Calculated properties

Compound, System, Method, Remark, ⁷¹Ga quadrupole coupling C_Q (eQV_zz/h) [MHz], ηQ
amorphous In-Ga mixed oxide with a molar In-to-Ga ratio of 1:5, "Ga atom (with a share of the trapped electrons; neighbours O at 1.96, 1.97, 2.00 and 2.05 Å; nearest metal Ga at 2.50 Å; 1.79 Å from the defect) at an O vacancy (charge 0; the missing O was bonded to 3 Ga; nearest metals Ga at 1.4 Å, Ga at 1.8 Å, Ga at 2.2 Å, Ga at 3.4 Å and Ga at 3.4 Å)", r²SCAN, "such values missed their lab check; a learned potential made the glass; the sign means little, as η is near 1", 11.4, 0.81